DFT results

orthorhombic RbAgO2 (Cmcm, orthorhombic); an optimally tuned hybrid (PBE-based, with a spin-orbit correction); theoretical energy difference ΔEg between the smallest direct and fundamental band gaps using the optimally tuned (OT) hybrid 0.42 eV